Calculated properties

MnFe, (101) film, about 8 Å thick ({111} on the underlying cubic axes), with Pd for the outermost Mn by PBEsol (remark: doubtful: the cells may be in different spin or electronic states, so their differences needn't come from the stated change) -> work function 5.25 eV
hexagonal PbS (P63mc, no. 186) by LAK (remark: doubtful: it includes the strain energy of another functional's geometry) -> E_f -0.73 eV per atom [lab value: PbS (Fm-3m): formation enthalpy -100.4 kJ/mol (298 K)]
hexagonal Hg3AsSe3SI (P63mc, no. 186), atomically thin sheet, 2-layer-thick film by r2SCAN+D3(BJ) (remark: doubtful) -> conduction band minimum below the vacuum level 3.91 eV
orthorhombic AlTaO4 (Pbcn, no. 60), (010) surface, t_film = 17.1 Å by PBE -> E_vac − E_VBM 6.97 eV
θ-CuGa2 (P4/mmm, no. 123) by r2SCAN -> electronic density of states near the Fermi level (within about 0.4 eV) 0.234 states/eV per atom
Mg2CdZn2S5 (R3m), (11-20) surface, 7.9 Å film by HSEsol -> calculated energy band gap 3.52 eV
trigonal IrPtAl3 (P3m1, no. 156), (11-20) surface, t_film = 8.4 Å by LDA (remark: doubtful: it includes the strain energy of another functional's geometry) -> E_surf 1.82 J/m^2
1T'-MoTe2, atomically thin sheet, 2-layer-thick film by PBE -> electronic density of states near the Fermi level (within about 0.2 eV) 0.306 states/eV per atom